With r²SCAN+rVV10, we obtain for a hexagonal Al3Co2Hf3Rh(10-10) slab [P-62m, No. 189] (17.8 Å thick film) an E_surf of 2.6 J m⁻².